Simulation summary

Within PBEsol on HSE06 geometries, an N dangling bond (backed by two Si) with Se in place of the N (charge +2; 5.3 Å into the amorphous Si3N4 from the interface; nearest its centre are Se at 0.0 Å, N at 1.9 Å and Si at 2.3 Å) in a stack of SiO2-on-Si3N4 structure (remark: atoms' shifts narrowly missed their lab check; one small model of the interface) is found to have a change in N 1s binding energy on introducing the defect (initial-state model, single atom, higher in value of 2 kinds of site 3.5 Å from the defect centre) of 1.32 eV, a defect-induced N 1s BE shift in the initial-state approximation (one atom, 3.6 Å from the defect center) of 0.83 eV and a defect-induced Si 2p BE shift in the initial-state approximation (one atom, 3.6 Å from the defect center) of 0.83 eV.